Mg2Ni2Al in Immm by revTPSS → theoretical E_gap 0.0 eV
monoclinic C₁₈H₁₀I₂O₂S₂ in P2₁/c by rVV10 → E_form -0.1 eV/atom
rhombohedral Ag₅Al₉Pd in R3, (101̄0) biaxial strain, ε = +2.4% by GGA-PBEsol → cell volume per atom 18 Å³ per atom
B19 WIr in Pmma, +2.4% uniaxial strain along [001], other dimensions held by r2SCAN+D3(BJ) → density of states within about 0.2 eV of the Fermi energy 0.639 states/eV per atom, energy difference ΔE with respect to the unstrained lattice 15.82 meV/atom, tension-positive uniaxial stress 14.04 GPa
Nb4IrRhAl6 in P-3m1 by LDA → density of states within about 0.4 eV of the Fermi energy 0.560 states/eV per atom
monoclinic MoO₆Pb₃ in C2/m, (001) biaxial strain, ε = -3% by HSE12s → photon energy at which the absorption coefficient reaches 10 μm⁻¹ 3.173 eV, reflectivity at 589 nm 22.68 %, refractive index n (λ = 589 nm) 2.818, extinction coefficient at 589 nm 0.000, refractive index n (λ = 193 nm) 2.109, extinction coefficient at 193 nm 1.486
orthorhombic GeMgSe₂ in Cmc2₁ by PET-OMat-S (machine-learned potential) → G_Hill 8.01 GPa, Young's modulus (Voigt–Reuss–Hill average) 21.99 GPa, VRH Poisson's ratio 0.373, polycrystalline longitudinal elastic wave velocity v_l 3.144 km s⁻¹, transverse sound velocity v_t of the polycrystalline aggregate 1.415 km s⁻¹, Debye temperature Θ_D from the average sound velocity 159.5 K
triclinic C₁₀H₈N₂O₂Se in P1̄ by rVV10 → bulk modulus 15 GPa